Q: What does PET-OMat-S+D3(BJ) (machine-learned potential) give for ZnSnN2 in R3m?
A: The V/N is 13.7 A^3/atom.